First-principles data

crystal & symmetry & case & functional & remark & result \\
\hline
hafnium tantalum antimonide (Hf$_2$Ta$_3$Sb$_4$) & #8 & - & GGA-PBEsol & - & density of states within about 0.2 eV of the Fermi level 0.570 states/eV per atom \\
Al4N2AsSb & Pmm2 & +2% biaxial strain in the (100) plane & r²SCAN-L & - & density of states within about 0.2 eV of the Fermi level 0.198 states/eV per atom \\
TiAg intermetallic & #221 & in the TiCo lattice & SCAN & - & density of states within about 0.2 eV of the Fermi level 1.478 states/eV per atom; mean Fermi velocity 3.027 10⁵ m/s \\
PdAl$_3$Bi$_3$ intermetallic & #107 & in the PdIn$_3$Bi$_3$ lattice & DFT-LDA & doubtful: a control may not isolate what it is meant to, or may not be quite as described & density of states within about 0.2 eV of the Fermi level 0.576 states/eV per atom \\
TiPd$_2$Ag$_4$ intermetallic & #12 & - & r²SCAN & - & density of states within about 0.2 eV of the Fermi level 0.446 states/eV per atom \\
β-W-type Nb$_3$In & - & - & MS1 & - & density of states within about 0.2 eV of the Fermi level 1.480 states/eV per atom \\
Ag$_7$Pb intermetallic & #225 & - & HSE & doubtful: the k-mesh, or the interpolation on it, may be too coarse & density of states within about 0.2 eV of the Fermi level 0.278 states/eV per atom \\
NiPt2Cu3 & Pmmm & - & GGA-PBEsol & - & density of states within about 0.2 eV of the Fermi level 0.836 states/eV per atom; spin polarisation near the Fermi level -33.70 %; shear modulus (Hill average) 72.58 GPa; Young's modulus (Hill average) 195.6 GPa; largest spin moment on one atom 0.639 μB; Poisson's ratio (Hill average) 0.347 \\
Ta3Pd & Cmmm & at 8 GPa & GGA-PBEsol & - & density of states within about 0.2 eV of the Fermi level 0.881 states/eV per atom; mean Fermi velocity 4.325 10⁵ m/s \\
La4As2SSe2 & C2/m & +2% uniaxial strain along [010] & HSE & - & density of states within about 0.2 eV of the Fermi level 0.174 states/eV per atom \\
Sn6Si3C & I-4m2 & - & r²SCAN & doubtful & density of states within about 0.2 eV of the Fermi level 0.170 states/eV per atom \\
yttrium iron oxide (YFeO$_3$) & #74 & - & r²SCAN & - & density of states within about 0.2 eV of the Fermi level 0.125 states/eV per atom; spin polarisation near the Fermi level -37.40 %; largest spin moment on one atom 4.141 μB; energy relative to the R-3c structure -12.94 meV/atom \\